Calculated properties

Within HSE, a peroxide-type STH defect (q = +2) in a-InGaZnO (In/Ga/Zn = 2/1/1) (mean over sites at the top of the valence band, Fermi level at the conduction band minimum, against the perfect film) (remark: a learned potential made the glass; not checked against measurements, and a related check on crystals missed) is found to have an E_form, charge state +2 of 2.76 eV. a peroxide-type STH defect (q = +2) in a-InGaZnO (In/Ga/Zn = 3/1/2) (on atoms within a few Å of an O site at the top of the valence band, originally bonded to Zn at 1.97 Å, Zn at 1.99 Å, In at 2.09 Å, Zn at 2.17 Å, Fermi level at the conduction band minimum, against the perfect film) was studied in HISS (remark: a learned potential made the glass; not checked against measurements, and a related check on crystals missed; one site in one model), where its E_form, charge state +2 equals 4.07 eV. Within r2SCAN+rVV10//rev-vdW-DF2, Al_ad on Co(0001) (remark: the same calculation in rev-vdW-DF2 missed its lab check) is found to have an E_f vs. bulk Al of 0.01 eV. Within HSE, F interstitial in low-density amorphous InGaZnO4 (5.53 g/cm³) (at a site where it rests at charge -1 as a fluoride ion, with F bonded to Ga at 2.01 Å, In at 2.26 Å, Fermi level at the conduction band minimum, against ½F2) (remark: a learned potential made the glass; not checked against measurements; one site in one model) is found to have an E_form, charge state -1 of -3.31 eV. NiO(dmap) adsorbed on Ni(111) (dmap: 1-dimethylamino-2-propoxide) was studied in optB88-vdW//rev-vdW-DF2 (remark: the same calculation in rev-vdW-DF2 missed its lab check), where its formation energy w.r.t. Ni(s) + CH4(g) + H2O(g) + NH3(g) + H2(g) equals 3.42 eV. atomic Cu adsorbed on Al-terminated θ-CuAl2(001) precovered with 9.6 Cl per nm² (1.46 nm² cell) was studied in rev-vdW-DF2 (remark: this method missed its lab check on clean surfaces; the surface itself rearranges; the layer rearranges into a lower form than its reference; an adsorbed atom has sunk below the surface; an adsorbed state may be short-lived; may include a further rebuilding of the surface), where its E_f vs. bulk Cu equals -0.34 eV and its ΔΔE_ads vs. clean surface (positive = weaker binding) equals -0.74 eV. CH2CCH adsorbed on Ru/Si-terminated CsCl-type RuSi(110) was studied in r2SCAN+rVV10//rev-vdW-DF2 (remark: the same calculation in rev-vdW-DF2 missed its lab check), where its energy of formation from CH4(g) and H2(g) equals 4.09 eV. AlH(hfac)* on Ir(111) (hfac: hexafluoroacetylacetonate) was studied in rev-vdW-DF2 (remark: this method missed its lab check; a bond is so stretched that an adsorbate may be little more than its pieces; some starts fell apart, so it may be short-lived), where its formation energy w.r.t. Al(s) + H2O(g) + CH4(g) + HF(g) + H2(g) equals 5.45 eV. adsorbed CCHCHCHCCH2CH2CHO on Rh(111) was studied in RPBE//rev-vdW-DF2 (remark: the same calculation in rev-vdW-DF2 missed its lab check; some starts fell apart, so it may be short-lived), where its formation energy E_f with respect to gaseous CH4, H2O and H2 equals 10.55 eV. adsorbed CH3CH2O on Ru(0001) was studied in r2SCAN+rVV10//rev-vdW-DF2 (remark: the same calculation in rev-vdW-DF2 missed its lab check), where its formation energy E_f with respect to gaseous CH4, H2O and H2 equals 0.72 eV. Within r²SCAN, oxygen vacancy near the interface of (0001)-oriented GaN with Al2O3 (1.7 Å into the amorphous Al2O3 from interface 2, the N face, (000-1), of GaN against Al2O3, at a site bonded to 3 Al, Fermi level at the VBM of GaN, against O2 molecules) (remark: one site in one model; the defect moves or rebonds away from this site; not checked against measurements) is found to have an E_form(q = 0) of 6.27 eV. Within r2SCAN+rVV10//rev-vdW-DF2, CH2NH2 adsorbed on Al/Ir-terminated IrAl(110) (remark: the same calculation in rev-vdW-DF2 missed its lab check) is found to have a formation energy E_f with respect to gaseous CH4, NH3 and H2 of 0.37 eV. SiH2N(CH3)2 adsorbed on Si-terminated IrSi(011) (axes b < a < c) was studied in rev-vdW-DF2 (remark: this method missed its lab check; some starts fell apart, so it may be short-lived), where its reaction energy of formation from gaseous CH4, NH3, SiH4 and H2 equals -1.03 eV. nitrogen substituting for oxygen in amorphous gallium zinc oxide with Ga:Zn = 1:1 (at an O site originally bonded to Ga at 1.83 Å, Zn at 1.97 Å, Zn at 2.07 Å, Zn at 2.31 Å, Fermi level at the conduction band minimum, against ½N2 and ½O2) was studied in DD-PBE0 (remark: a learned potential made the glass; not checked against measurements, and a related check on crystals missed; one site in one model), where its E_form, charge state +1 equals 6.79 eV and its E_form, charge state -1 equals 3.09 eV. CH3CH(CH3)NCH on the Si-terminated (111) surface of CoSi2 was studied in optB88-vdW//rev-vdW-DF2 (remark: the same calculation in rev-vdW-DF2 missed its lab check), where its formation energy E_f with respect to gaseous CH4, NH3 and H2 equals 2.79 eV. adsorbed W(CH2)(CH3) on Si-terminated tetragonal WSi2(112) was studied in rev-vdW-DF2 (remark: this method missed its lab check), where its reaction energy of formation from solid tungsten, gaseous CH4 and gaseous H2 equals 1.40 eV. Within optB88-vdW//rev-vdW-DF2, MoO2(C2H5)Br adsorbed on Mo(110) (remark: the same calculation in rev-vdW-DF2 missed its lab check) is found to have a formation energy w.r.t. Mo(s) + HBr(g) + CH4(g) + H2O(g) + H2(g) of -3.48 eV. Within rev-vdW-DF2, Ti(CH3CH(CH3)O)3 adsorbed on Al-terminated γ-TiAl(110) (remark: this method missed its lab check) is found to have an E_f (vs. Ti(s), CH4(g), H2O(g), H2(g)) of 0.53 eV. Within HSE, interstitial H near the interface of SiO2 on the polar faces of 4H-SiC (4.7 Å into the 4H-SiC from interface 2, the C face, (000-1), of 4H-SiC against SiO2, bonded to 1 C + 1 Si at charge +1, bonded to 3 Si at charge -1, Fermi level at the VBM of 4H-SiC, against H2 molecules) (remark: one site in one model; not checked against measurements) is found to have an E_form(q = +1) of 0.60 eV, an E_form(q = 0) of 2.96 eV and an E_form(q = -1) of 4.20 eV. Within optB88-vdW//rev-vdW-DF2, adsorbed CH2C(CH)O on Pt(111) (remark: the same calculation in rev-vdW-DF2 missed its lab check) is found to have a formation energy E_f with respect to gaseous CH4, H2O and H2 of 3.40 eV. SiI adsorbed on Si-terminated MnP-type RhSi(011) (axes b < a < c) was studied in RPBE//rev-vdW-DF2 (remark: the same calculation in rev-vdW-DF2 missed its lab check; some starts fell apart, so it may be short-lived), where its formation energy E_f with respect to gaseous SiH4, HI and H2 equals -1.23 eV. Within optB88-vdW//rev-vdW-DF2, adsorbed C2H5 on W(110) (remark: the same calculation in rev-vdW-DF2 missed its lab check) is found to have an energy of formation from CH4(g) and H2(g) of 0.51 eV. COH adsorbed on Si-terminated TaSi2(10-12) was studied in rev-vdW-DF2 (remark: this method missed its lab check), where its formation energy E_f with respect to gaseous CH4, H2O and H2 equals 1.73 eV. O interstitial in amorphous In-Ga-O (In:Ga = 1:2) (at a site where it rests at charge 0 as a peroxide ion, with O bonded to Ga at 1.95 Å, In at 2.20 Å, and O bonded to Ga at 2.02 Å, In at 2.17 Å, Fermi level at the conduction band minimum, against ½O2) was studied in HSE (remark: a learned potential made the glass; not checked against measurements, and a related check on crystals missed; one site in one model), where its E_form, charge state 0 equals 0.32 eV and its E_form, charge state -2 equals -1.74 eV. Within RPBE//rev-vdW-DF2, cyclo[CH(SiI2)CHCHCHCH] adsorbed on Ni/Si-terminated NiSi(111) (remark: the same calculation in rev-vdW-DF2 missed its lab check) is found to have a reaction energy of formation from gaseous HI, SiH4, CH4 and H2 of 4.58 eV. Within r²SCAN, oxygen interstitial (O_i) in a-In-Ga-Zn-O with In:Ga:Zn = 4:1:1 (at a site where it rests at charge 0 as a peroxide ion, with O bonded to In at 2.22 Å, In at 2.30 Å, In at 2.30 Å, and O bonded to In at 2.16 Å, In at 2.17 Å, Fermi level at the conduction band minimum, against ½O2) (remark: a learned potential made the glass; not checked against measurements, and a related check on crystals missed; one site in one model; includes a lasting rearrangement of the glass) is found to have an E_form, charge state 0 of 0.36 eV and an E_form, charge state -2 of -0.35 eV. Al(N(CH3)2)(CH3) adsorbed on Al-terminated Al3Ta(110) was studied in rev-vdW-DF2 (remark: this method missed its lab check), where its E_f (vs. Al(s), CH4(g), NH3(g), H2(g)) equals 0.72 eV. SiBr2Cl adsorbed on Si-terminated hexagonal MoSi2(10-11) was studied in optB88-vdW//rev-vdW-DF2 (remark: the same calculation in rev-vdW-DF2 missed its lab check; the surface itself rearranges), where its reaction energy of formation from gaseous HCl, SiH4, HBr and H2 equals -3.26 eV. V_N defect in the interface region of Si3N4 on Si(001) (3.3 Å into the amorphous Si3N4 from interface 2, at a site bonded to 3 Si, Fermi level at the VBM of Si, against N2 molecules) was studied in r²SCAN (remark: one site in one model; not checked against measurements), where its E_form(q = 0) equals 4.03 eV and its E_form(q = -1) equals 3.82 eV. CoAl(110) slab with Al/Co termination carrying adsorbed Al(acac)(CH3) (acac: acetylacetonate) was studied in rev-vdW-DF2 (remark: this method missed its lab check; the program warned about an electronic state), where its E_f (vs. Al(s), CH4(g), H2O(g), H2(g)) equals 2.08 eV. Within optB88-vdW//rev-vdW-DF2, Ta(NH3)Cl3 adsorbed on the N termination of epsilon-TaN(10-11) (remark: the same calculation in rev-vdW-DF2 missed its lab check) is found to have an E_f (vs. Ta(s), HCl(g), NH3(g), H2(g)) of -7.10 eV. Within r²SCAN, F_O in amorphous In-Ga-Zn-O (In:Ga:Zn = 5:1:6) (at an O site originally bonded to Zn at 2.02 Å, Zn at 2.03 Å, In at 2.17 Å, In at 2.19 Å, Fermi level at the conduction band minimum, against ½F2 and ½O2) (remark: a learned potential made the glass; not checked against measurements; one site in one model; in a larger cell the conduction band may take its electrons) is found to have an E_form, charge state -1 of 0.19 eV.